First-principles data

SnMn3, film with its surfaces parallel to the (0001) planes, thickness ≈ 8 Å by DFT-PBEsol → density of states N(E) averaged over approximately E_F ± 0.2 eV 1.130 states/eV per atom, spin polarisation of the electronic states near the Fermi level -3.84 %, largest atomic spin magnetic moment 2.618 Bohr magnetons
TaBiS4 (Cm, #8) by DFT-PBE (remark: doubtful) → density of states N(E) averaged over approximately E_F ± 0.2 eV 0.269 states/eV per atom
(010)-oriented W2TiZrN2 surface (Amm2, #38), 14.1 Å thick film by DFT-PBE (remark: doubtful: the cells may differ in a second way, such as a distortion that only some of them made, so their differences needn't come from the stated change) → density of states N(E) averaged over approximately E_F ± 0.2 eV 0.644 states/eV per atom
Ni2In3 (P-3m1), (0001) surface, 15.9 Å film by DFT-PBE → density of states N(E) averaged over approximately E_F ± 0.2 eV 0.356 states/eV per atom
AgCuPdSn (Pmn21), (100) surface, 6.8 Å film by DFT-PBE → density of states N(E) averaged over approximately E_F ± 0.2 eV 0.520 states/eV per atom
Li4MgHg2Ge (R3m), (11-20) surface, 9.1 Å film by vdW-DF → density of states N(E) averaged over approximately E_F ± 0.2 eV 0.244 states/eV per atom
(001)-oriented Cu3Co surface (Cmcm, #63), 7.0 Å thick film by DFT-PBE → density of states N(E) averaged over approximately E_F ± 0.2 eV 0.826 states/eV per atom, spin polarisation of the electronic states near the Fermi level -67.64 %, largest atomic spin magnetic moment 1.732 Bohr magnetons
(10-11)-oriented Ni2Al3 surface (R-3m, #166), 4.7 Å thick film by DFT-PBEsol → density of states N(E) averaged over approximately E_F ± 0.2 eV 0.584 states/eV per atom
(10-10)-oriented ordered Hf0.5Ti0.5N surface (P-3m1, #164), 5.3 Å thick film by DFT (LDA) → density of states N(E) averaged over approximately E_F ± 0.2 eV 0.299 states/eV per atom
(001)-oriented orthorhombic NiGe surface, 5.7 Å thick film by DFT-PBEsol → density of states N(E) averaged over approximately E_F ± 0.2 eV 0.519 states/eV per atom
(001)-oriented ordered NiGe0.5Si0.5 surface (P2_1, #4), 13.8 Å thick film by r²SCAN+rVV10 → density of states N(E) averaged over approximately E_F ± 0.2 eV 0.405 states/eV per atom
(11-20)-oriented Ni2Ge surface (P6_3/mmc, #194), 7.9 Å thick film by DFT-PBEsol → density of states N(E) averaged over approximately E_F ± 0.2 eV 0.674 states/eV per atom
(11-20)-oriented Mo3CrC2N2 surface (P-6m2, #187), 4.2 Å thick film by DFT-r2SCAN (remark: doubtful) → density of states N(E) averaged over approximately E_F ± 0.2 eV 0.637 states/eV per atom
HfTe2 (P-3m1, #164) by DFT-PBEsol → density of states N(E) averaged over approximately E_F ± 0.2 eV 0.263 states/eV per atom, average band velocity magnitude at E_F 5.150 10⁵ m/s
CrCS (Pmn21), (100) surface, 5.8 Å film by DFT-PBE (remark: doubtful) → density of states N(E) averaged over approximately E_F ± 0.2 eV 0.723 states/eV per atom
(11-20)-oriented EuGe2-type CaSi2 surface, 7.8 Å thick film by PBE+D4 → density of states N(E) averaged over approximately E_F ± 0.2 eV 0.329 states/eV per atom